DFT results

bcc elemental potassium | GGA-PBE | density of states within about 0.2 eV of the Fermi level: 0.760 states/eV per atom | mean Fermi velocity: 8.165 10⁵ m/s | shear modulus (Hill average): 1.23 GPa | Young's modulus (Hill average): 3.33 GPa | elastic constant C11: 4.08 GPa | elastic constant C12: 3.40 GPa; vs experimental value: shear modulus = 1.3 GPa (bcc), Young's modulus = 3.6 GPa (bcc), C11 = 3.7 GPa (300 K), C12 = 3.14 GPa (A2, single crystal, 298 K, adiabatic)
NaPdCdGa2 [P4/nmm] | rev-vdW-DF2 (remark: doubtful) | density of states within about 0.2 eV of the Fermi level: 0.326 states/eV per atom
ZrS [P4/nmm] | LDA (VWN) | density of states within about 0.2 eV of the Fermi level: 0.653 states/eV per atom | mean Fermi velocity: 4.989 10⁵ m/s
TaWMo2 [P2/m], (001) in-plane biaxial strain of +2% | GGA-PBE | density of states within about 0.2 eV of the Fermi level: 0.436 states/eV per atom | mean Fermi velocity: 7.120 10⁵ m/s | energy relative to the unstrained cell: 16.01 meV/atom | mean in-plane stress, positive in tension: 7.798 GPa
BaAl4 [I4/mmm], under 4 GPa | r²SCAN | density of states within about 0.2 eV of the Fermi level: 0.240 states/eV per atom
Fe4Co3 [R3] | GGA-PBE | density of states within about 0.2 eV of the Fermi level: 1.011 states/eV per atom | spin polarisation near the Fermi level: -59.83 % | largest spin moment on one atom: 2.551 μB
TiCrO3 [R-3] | GGA-PBEsol | density of states within about 0.2 eV of the Fermi level: 0.358 states/eV per atom | spin polarisation near the Fermi level: 1.70 % | largest spin moment on one atom: 2.391 μB
ReC2 [P63/mmc], in the ReB2 lattice | LDA | density of states within about 0.2 eV of the Fermi level: 0.573 states/eV per atom
KTiOSe [Pmm2], in the RbTiOSe lattice | vdW-DF2 | density of states within about 0.2 eV of the Fermi level: 0.409 states/eV per atom | mean Fermi velocity: 1.575 10⁵ m/s | spin polarisation near the Fermi level: 91.62 % | largest spin moment on one atom: 0.943 μB
SnGe5 [P3m1], under 3 GPa | TPSS | density of states within about 0.2 eV of the Fermi level: 0.043 states/eV per atom
AuBiS2 [P3m1] | GGA-PBEsol | density of states within about 0.2 eV of the Fermi level: 0.262 states/eV per atom | mean Fermi velocity: 5.236 10⁵ m/s
Ti (titanium) [Fm-3m] | GGA-PBE | density of states within about 0.2 eV of the Fermi level: 1.724 states/eV per atom | energy relative to the bcc structure: -52.07 meV/atom
hcp Ni [P63/mmc], at 4.5 GPa | LDA (VWN) | density of states within about 0.2 eV of the Fermi level: 1.973 states/eV per atom | mean Fermi velocity: 1.992 10⁵ m/s | spin polarisation near the Fermi level: -82.25 % | largest spin moment on one atom: 0.611 μB; vs experimental value: Ni (fcc, Fm-3m) at ambient pressure: ordered moment = 0.6 μB (for Ni, 0 K, neutron diffraction)
dyscrasite (Ag3Sb) [Pmm2], +1.5% shear, axes [001] and [010] | r²SCAN | density of states within about 0.2 eV of the Fermi level: 0.275 states/eV per atom | mean Fermi velocity: 9.607 10⁵ m/s | energy relative to the unstrained cell: 0.415 meV/atom | shear stress: 0.435 GPa
FeB-type TiSi [Pnma] | r²SCAN | density of states within about 0.2 eV of the Fermi level: 0.258 states/eV per atom
Ba6ZrSnO2 [P4/mmm], +3% uniaxial strain along [001] | LDA | density of states within about 0.2 eV of the Fermi level: 1.170 states/eV per atom | energy relative to the unstrained cell: 3.827 meV/atom | uniaxial stress, positive in tension: 1.404 GPa
TaGaP [P-62m] | LDA | density of states within about 0.2 eV of the Fermi level: 0.463 states/eV per atom
Hf2GaAl [Cmmm], (010) in-plane biaxial strain of +2% | LDA | density of states within about 0.2 eV of the Fermi level: 0.717 states/eV per atom | energy relative to the unstrained cell: 7.371 meV/atom | mean in-plane stress, positive in tension: 3.507 GPa
PdGe (palladium monogermanide) [Pmma] | PBEsol+SOC | density of states within about 0.2 eV of the Fermi level: 0.361 states/eV per atom
Fe5Pt3Ni2 [P4/mmm], under 10 GPa | TPSS | density of states within about 0.2 eV of the Fermi level: 0.610 states/eV per atom | spin polarisation near the Fermi level: -47.62 % | largest spin moment on one atom: 2.889 μB
IrPd2NiGe2 [P-4m2], -1.6% [001] uniaxial strain | LDA | density of states within about 0.2 eV of the Fermi level: 0.396 states/eV per atom
Be (beryllium) [P63/mmc] | r²SCAN | density of states within about 0.2 eV of the Fermi level: 0.055 states/eV per atom
RuMoCN [P63mc] | revTPSS | density of states within about 0.2 eV of the Fermi level: 0.747 states/eV per atom
1T-PtSe2 [P-3m1] | GGA-PBE | density of states within about 0.2 eV of the Fermi level: 0.233 states/eV per atom